Computed values

r2SCAN+rVV10 gives the reaction Mo(CO)6 → MoC6O6(NH2)* (in which the surface's Si-N bond parts, with what it took from the surface in brackets) at a full inhibitor layer of trichloro(propyl)silane (bound by Si(nPr)Cl3 + H* → SiC3H7Cl2* + HCl; 2.6 per nm²), less one molecule per cell, on amorphous Si3N4 with 4.3 NH2 and 4.3 NH per nm² (1.16 nm² cell) (remark: not checked against measurements; from a constrained structure, not a true saddle; its edge-sharing tetrahedra may be unusually reactive; one patch of a glass that a learned potential made; the slab has a lower form) an apparent activation energy relative to the separated reactants of 1.57 eV, a reaction barrier from the adsorbed state of 2.09 eV and a shift of the transition-state energy by the inhibitor, inhibited less uninhibited surface, each at its best site of 0.57 eV.
HSE06-D3(BJ)//r2SCAN+rVV10 predicts that the reaction O-[C6H11]* + Ru(EtCp)2 → O-Ru(EtCp)* + [C6H11]EtCp (Ru(EtCp)2 = bis(ethylcyclopentadienyl)ruthenium) at a full inhibitor layer of 3-hexyne (bound by hexyne + H* → C6H11*; 2.5 per nm²) on amorphous HfO2 with 6.7 OH per nm² (1.19 nm² cell) (remark: not checked against measurements; an unconfirmed saddle; one patch of a glass that a learned potential made) has an apparent activation energy relative to the separated reactants of 3.30 eV and a reaction barrier from the adsorbed state of 4.05 eV.
rev-vdW-DF2//r2SCAN+rVV10 predicts that the reaction O-H* + AlMe3 → O-AlMe2* + CH4 (AlMe3 = trimethylaluminium) at a full inhibitor layer of (dimethylamino)trimethylsilane (bound by SiMe3(NMe2) + H* → SiC3H9* + C2H7N; 2.8 per nm²), less one molecule per cell, on amorphous SiO2 with 4.1 OH per nm² (1.45 nm² cell) (remark: not checked against measurements; one patch of a glass that a learned potential made; the slab has a lower form) has an apparent activation energy relative to the separated reactants of -0.11 eV, a reaction barrier from the adsorbed state of 0.67 eV, a shift of the transition-state energy by the inhibitor, inhibited less uninhibited surface, each at its best site of 0.68 eV, a final-state energy with products adsorbed, relative to reactants at infinite separation of -2.40 eV and a ΔEr for non-interacting reactants going to non-interacting products of -2.21 eV.
optB88-vdW//r2SCAN+rVV10 gives the reaction HfCp2Me2 → Hf(C5H5)2Me* + Me* (HfCp2Me2 = bis(cyclopentadienyl)dimethylhafnium) at a full inhibitor layer of butylphosphonic acid (bound by BuPO3H2 → PC4H10O3* + ½ H2; 5.4 per nm²), less one molecule per cell, on clean W(110) (1.48 nm² cell) (remark: not checked against measurements; from a constrained structure, not a true saddle; the inhibitors move aside, over an unknown barrier; the reference layer relaxed to a lower form) an apparent activation energy relative to the separated reactants of 5.52 eV and a shift of the transition-state energy by the inhibitor, inhibited less uninhibited surface, each at its best site of 7.08 eV.
optB88-vdW//r2SCAN+rVV10 predicts that the reaction Hf(NMe2)4 → C8H23HfN4* + H* (by C-H scission; Hf(NMe2)4 = tetrakis(dimethylamido)hafnium) at a full inhibitor layer of benzotriazole (bound by benzotriazole → C6H5N3*; 1.9 per nm²) on clean Ru(0001) (1.57 nm² cell) (remark: not checked against measurements) has an apparent activation energy relative to the separated reactants of -0.53 eV, a reaction barrier from the adsorbed state of 0.77 eV, a shift of the transition-state energy by the inhibitor, inhibited less uninhibited surface, each at its best site of 2.20 eV and a final-state energy with products adsorbed, relative to reactants at infinite separation of -1.00 eV.
r2SCAN+rVV10 gives the reaction MoCl5 → MoCl4* + Cl* at a full inhibitor layer of CF3C2H4SH (bound by CF3C2H4SH + OH* → C3H4SF3* + H2O; 2.7 per nm²), less one molecule per cell, on a-Al2O3 slab with 7.2 surface OH per nm² (1.11 nm² cell) (remark: not checked against measurements; from a constrained structure, not a true saddle; one patch of a glass that a learned potential made; the slab has a lower form) an apparent activation energy relative to the separated reactants of -0.59 eV, a reaction barrier from the adsorbed state of 1.35 eV and a shift of the transition-state energy by the inhibitor, inhibited less uninhibited surface, each at its best site of 1.17 eV.
r2SCAN+rVV10 gives the reaction [C4H10O3Si]H* + MoCl5 → [C4H10O3Si]MoCl4* + HCl at a full inhibitor layer of butyltrihydroxysilane (bound by Si(nBu)(OH)3 → SiC4H11O3* + ½ H2; 5.6 per nm²) on clean TiN(100) surface (1.78 nm² cell) (remark: not checked against measurements; from a constrained structure, not a true saddle) an apparent activation energy relative to the separated reactants of 4.22 eV.